Computed values

Na5Li4Ca3O4 (P-3m1) by r2SCAN meta-GGA => formation enthalpy -1.49 eV/atom
Ca3Lu2Sn3O12 (Ia-3d) by r2SCAN meta-GGA => formation enthalpy -2.74 eV/atom
Cu2S (P43212) by r2SCAN meta-GGA => formation enthalpy -0.20 eV/atom; vs expt.: Cu2S (phase not stated): formation enthalpy = -79.5 kJ/mol
Ga₃CsGe₃Te₂ (Amm2, No. 38) by r2SCAN meta-GGA => formation enthalpy -0.30 eV/atom
LiMoO₃(OH)·H₂O (P2₁, No. 4) by r2SCAN+rVV10 => formation enthalpy -1.69 eV/atom
HAsO₂ (Pc, No. 7) by r2SCAN+D4 => formation enthalpy -1.16 eV/atom
FeCaLiAs₂ (P2/m, No. 10) by r2SCAN meta-GGA => formation enthalpy -0.80 eV/atom
In₂Li₁₆S₇ (I4/mmm, No. 139) by r2SCAN meta-GGA => formation enthalpy -1.29 eV/atom
SnCaTeO₆ (P312, No. 149) by r2SCAN meta-GGA => formation enthalpy -1.95 eV/atom
AuTlTe (P2₁3, No. 198) by r2SCAN meta-GGA => formation enthalpy -0.20 eV/atom
BN (R3m, No. 160) by optB86b-vdW => formation enthalpy -1.35 eV/atom; vs expt.: BN (hexagonal, P63/mmc): formation enthalpy = -60.2 kcal/mol (298 K, fluorine combustion calorimetry)
GeTe (Imm2, No. 44) by optB86b-vdW => formation enthalpy -0.10 eV/atom; vs expt.: GeTe (R3m): formation enthalpy = -33.5 kJ/mol
GaO (Cmc2₁, No. 36) by r2SCAN+rVV10 => formation enthalpy -1.77 eV/atom
NbTiLaO₆ (Pna2₁, No. 33) by DFT-LDA => formation enthalpy -3.47 eV/atom
CuLu₂LiTe₄ (P1̄, No. 2) by r2SCAN+rVV10 => formation enthalpy -1.17 eV/atom
BaZr2P3 (P-3m1) by r2SCAN meta-GGA => formation enthalpy -1.42 eV/atom